Computed values

| Formula | Case | Functional | Shortest bond from adsorbate C to surface Ir [Å] | Longest C-C bond length within the adsorbate [Å] |
|---|---|---|---|---|
| MeCpH adsorbed on Ir(111) | MeCpH: 1-methylcyclopentadiene | rev-vdW-DF2 | 2.13 | 1.53 |